[LAK on r2SCAN geometries] non-crystalline In–Ga–Zn oxide with [In]:[Ga]:[Zn] = 3:2:1, O atom (bonded to 3 In and 1 Zn at 1.97 to 2.39 Å), defect-free, quenched sample 8 (remark: such values missed their lab check; a learned potential made the glass; the sign means little, as η is near 1): C_Q(¹⁷O) = -1.92 MHz
[ωB97M-V//r2SCAN+rVV10] β-Si3N4(0001) with 6.0 NH2 and 6.0 NH per nm², etch step (*N)2SiF2 + HF(g) + H2O(g) → (*N)SiF3 + *NH + H2O(g) (HF breaking the Si-N back bond, with H2O as the proton's relay; once the site has reacted with 1 HF; the site also has a dative bond to *NH2), 1.50 nm² cell (remark: not checked against measurements): energy of reaction between the separated reactants and the separated products = -0.71 eV, reaction energy before product desorption, relative to the separated reactants = -1.15 eV
[r²SCAN] an extra Zn atom in amorphous TiSi, relaxed from the largest voids, mean over sites (remark: a learned potential made the glass): q_Bader(Zn) at the lowest-barrier saddle point = -0.39 e, volume of the Bader basin of Zn at the easiest hop's saddle = 15.1 Å^3, magnetic moment on Zn at the transition state for the lowest-energy-barrier hop = 0 μ_B, shortest interatomic distance to Zn at the saddle point of the minimum-barrier jump = 2.32 Å
[rev-vdW-DF2//r2SCAN+rVV10] clean Y2O3(111) surface of the bixbyite phase, reaction Y* + 3 HCl(g) + PEt3(g) → Y vacancy holding 3 H + YCl3(PEt3)(g) at a top Y atom (originally bonded to 5 O), 1.94 nm² cell (remark: not checked against measurements): overall reaction energy per removed atom = -1.60 eV
[DD-PBE0 on HSE06 geometries] rutile GeO2, Ga_Ge-Al_Ge, charge 0, spin 1, about Cs symmetry, nucleus: Ge with 6 O at 1.83 to 1.95 Å, 1.95 Å from the atom with the most spin: ⁷³Ge quadrupolar coupling constant = 21.2 MHz, site spin magnetisation (Voronoi-cell integration) = -0.008 electrons
[r2SCAN+rVV10//rev-vdW-DF2] reaction Ru(acac)2(CO)2* → Ru(CH3C(O)CC(CH3)O)(acac)(CO)2* + H* on Ru/Si-terminated CsCl-type RuSi(110), acac: acetylacetonate (remark: this method puts whole depositions too far uphill): energy of reaction with all species adsorbed separately = -0.70 eV
[DD-RSH-CAM] cubic ordered ZnSe0.25S0.75 (#215), Ce_Zn defect, an ordered alloy (remark: not checked against measurements): max. stable charge state q = 1 e, lowest thermodynamically stable charge state = -1 e
[rev-vdW-DF2] surface reaction Al(CH3)3I_ad → Al(CH3)3_ad + I_ad on Al-terminated Al3Ta(110) in the presence of 8.6 coadsorbed C per nm², 1.4 nm² cell (remark: this method missed its lab check on clean surfaces' barriers; the layer has a lower arrangement that the search missed; the surface itself rearranges; counts from the reactant's rearranged layer; may include a further rebuilding of the surface; the saddle is mainly another motion than the bond's breaking; the clean surface's value is doubtful): ΔEa,app (covered − clean), with gas-phase reference states = -0.92 eV
[non-spin-polarized r2SCAN+rVV10//rev-vdW-DF2 in VASP] elementary step CFO* + * → CF* + O* on Pt(111) (remark: the same calculation in rev-vdW-DF2 missed its lab check; these minima needn't be the lowest): activation barrier of the forward step, referenced to the local minimum just before the saddle point = 2.185 eV, ETS − E(local minimum just after the TS) = 1.119 eV
[r²SCAN] amorphous In-Ga-Zn oxide (In:Ga:Zn = 1:2:1), 16 O atoms (those within 4 Å of the defect) at an O vacancy holding two H (charge 0; as two H on metals; the missing O was bonded to 2 In, 1 Ga and 1 Zn; nearest metals Zn at 2.1 Å, In at 2.2 Å, Ga at 2.3 Å, In at 2.4 Å and In at 3.3 Å) (remark: not checked against measurements; a learned potential made the glass): average O 1s XPS binding-energy shift (initial-state approximation, referenced to the same atoms without the defect) = 0.00 eV
[r2SCAN+rVV10//rev-vdW-DF2] SiBr2CH3* dissociation to CH3* and SiBr2* on the silicon-terminated hexagonal MoSi2(10-11) surface (remark: the same calculation in rev-vdW-DF2 missed its lab check; only an estimate, as no saddle converged): intrinsic activation energy of the surface step, from the adsorbed reactant = 0.66 eV
[GGA-PBEsol] HfO2 in the antipolar Pbca structure, dual-substituted on the cation sublattice with 3.12% Al and 3.12% P, stress-free, one quasi-random Hf30AlPO64 cell (remark: not checked against measurements): shortest cell edge in the pseudocubic setting = 4.987 Å, median of the three pseudocubic lattice parameters = 5.050 Å, length of the longest pseudocubic cell edge = 5.212 Å